DFT results

At the PBEsol+DMFT level, TiS in P63/mmc (at 3 GPa) shows a maximum long-time d-shell magnetic moment in the paramagnetic phase of 0.190 Bohr magnetons, a maximum short-time (τ = 0) d-shell moment of 1.617 Bohr magnetons and a quasiparticle mass enhancement 1/Z of 1.263.
According to PBEsol+DMFT, NiTa2Cl12 in P-1 (-1.2% uniaxial strain along [100]) has a maximum long-time d-shell magnetic moment in the paramagnetic phase of 1.866 Bohr magnetons and a maximum short-time (τ = 0) d-shell moment of 1.905 Bohr magnetons.
According to PBEsol+DMFT, VFe2Pd6 in Fmmm has a maximum long-time d-shell magnetic moment in the paramagnetic phase of 2.592 Bohr magnetons and a maximum short-time (τ = 0) d-shell moment of 2.801 Bohr magnetons.
At the PBEsol+DMFT level, Fe9Al2Si in P-3m1, #164 shows a maximum long-time d-shell magnetic moment in the paramagnetic phase of 1.607 Bohr magnetons, a maximum short-time (τ = 0) d-shell moment of 2.234 Bohr magnetons and a quasiparticle mass enhancement 1/Z of 3.999.
According to PBEsol+DMFT, PdHF6 in C2/m (+0.75% biaxial strain in the (001) plane) has a maximum long-time d-shell magnetic moment in the paramagnetic phase of 0.579 Bohr magnetons and a maximum short-time (τ = 0) d-shell moment of 1.326 Bohr magnetons.
According to PBEsol+DMFT, MgMnRh2 in R-3m, #166 has a maximum long-time d-shell magnetic moment in the paramagnetic phase of 3.732 Bohr magnetons and a maximum short-time (τ = 0) d-shell moment of 3.875 Bohr magnetons.
According to PBEsol+DMFT, V2CrB6 in P6/mmm, #191 has a maximum long-time d-shell magnetic moment in the paramagnetic phase of 0.734 Bohr magnetons, a maximum short-time (τ = 0) d-shell moment of 2.017 Bohr magnetons and a quasiparticle mass enhancement 1/Z of 1.620.
According to PBEsol+DMFT, MnCuZn6 in P4/mmm, #123 has a maximum long-time d-shell magnetic moment in the paramagnetic phase of 2.661 Bohr magnetons and a maximum short-time (τ = 0) d-shell moment of 2.953 Bohr magnetons.
At the PBEsol+DMFT level, TiSnTe4 in Cmc21, #36 shows a maximum long-time d-shell magnetic moment in the paramagnetic phase of 0.088 Bohr magnetons, a maximum short-time (τ = 0) d-shell moment of 1.591 Bohr magnetons and a quasiparticle mass enhancement 1/Z of 1.131.
At the PBEsol+DMFT level, Ba2LaRuO6 in R-3, #148 (+1% [0001] uniaxial strain) shows a maximum long-time d-shell magnetic moment in the paramagnetic phase of 2.396 Bohr magnetons and a maximum short-time (τ = 0) d-shell moment of 2.707 Bohr magnetons.
According to PBEsol+DMFT, Cr2FePt9 in P4/mmm, #123 has a maximum long-time d-shell magnetic moment in the paramagnetic phase of 3.577 Bohr magnetons and a maximum short-time (τ = 0) d-shell moment of 3.809 Bohr magnetons.
According to PBEsol+DMFT, Ir3RuO8 in Immm, #71 (+2% [100] uniaxial strain) has a maximum long-time d-shell magnetic moment in the paramagnetic phase of 0.307 Bohr magnetons, a maximum short-time (τ = 0) d-shell moment of 1.435 Bohr magnetons and a quasiparticle mass enhancement 1/Z of 1.126.
At the PBEsol+DMFT level, PdNb2Se6 in C2/m, #12 shows a maximum long-time d-shell magnetic moment in the paramagnetic phase of 0.040 Bohr magnetons, a maximum short-time (τ = 0) d-shell moment of 1.673 Bohr magnetons and a quasiparticle mass enhancement 1/Z of 1.075.
At the PBEsol+DMFT level, Hf2CrMn in Fm-3m (-1% uniaxial strain along [111]) shows a maximum long-time d-shell magnetic moment in the paramagnetic phase of 1.831 Bohr magnetons, a maximum short-time (τ = 0) d-shell moment of 2.559 Bohr magnetons and a quasiparticle mass enhancement 1/Z of 2.620.
At the PBEsol+DMFT level, MgZrCo2 in Fm-3m, #225 ((110)-plane biaxial strain: +3%) shows a maximum long-time d-shell magnetic moment in the paramagnetic phase of 0.163 Bohr magnetons, a maximum short-time (τ = 0) d-shell moment of 1.410 Bohr magnetons and a quasiparticle mass enhancement 1/Z of 1.444.
According to PBEsol+DMFT, MnGeSe4 in C2/m, #12 (lattice fixed to that of MnGeS4) has a maximum long-time d-shell magnetic moment in the paramagnetic phase of 3.223 Bohr magnetons and a maximum short-time (τ = 0) d-shell moment of 3.467 Bohr magnetons.
At the PBEsol+DMFT level, Sr2CuSb2O8 in C2/m, #12 shows a maximum long-time d-shell magnetic moment in the paramagnetic phase of 0.843 Bohr magnetons and a maximum short-time (τ = 0) d-shell moment of 0.936 Bohr magnetons.
At the PBEsol+DMFT level, Co3Ni4 in I4/mmm, #139 shows a maximum long-time d-shell magnetic moment in the paramagnetic phase of 1.041 Bohr magnetons, a maximum short-time (τ = 0) d-shell moment of 1.662 Bohr magnetons and a quasiparticle mass enhancement 1/Z of 2.318.
According to PBEsol+DMFT, Nb3ZnIn2 in P4/mmm, #123 has a maximum long-time d-shell magnetic moment in the paramagnetic phase of 0.100 Bohr magnetons, a maximum short-time (τ = 0) d-shell moment of 1.739 Bohr magnetons and a quasiparticle mass enhancement 1/Z of 1.123.
At the PBEsol+DMFT level, Ni2AgCu2In in P-6m2, #187 shows a maximum long-time d-shell magnetic moment in the paramagnetic phase of 0.197 Bohr magnetons, a maximum short-time (τ = 0) d-shell moment of 0.994 Bohr magnetons and a quasiparticle mass enhancement 1/Z of 1.575.
According to PBEsol+DMFT, GdCoPb5 in P4/mmm, #123 has a maximum long-time d-shell magnetic moment in the paramagnetic phase of 0.427 Bohr magnetons, a maximum short-time (τ = 0) d-shell moment of 1.478 Bohr magnetons and a quasiparticle mass enhancement 1/Z of 1.401.
At the PBEsol+DMFT level, ErCr2Ga2 in I4/mmm shows a maximum long-time d-shell magnetic moment in the paramagnetic phase of 0.903 Bohr magnetons, a maximum short-time (τ = 0) d-shell moment of 2.337 Bohr magnetons and a quasiparticle mass enhancement 1/Z of 1.783.
According to PBEsol+DMFT, D019 WCo3 has a maximum long-time d-shell magnetic moment in the paramagnetic phase of 0.206 Bohr magnetons, a maximum short-time (τ = 0) d-shell moment of 1.454 Bohr magnetons and a quasiparticle mass enhancement 1/Z of 1.487.
At the PBEsol+DMFT level, Fe2Mn2Pd3 in R3m, #160 (remark: not the ground state) shows a maximum long-time d-shell magnetic moment in the paramagnetic phase of 3.571 Bohr magnetons and a maximum short-time (τ = 0) d-shell moment of 3.730 Bohr magnetons.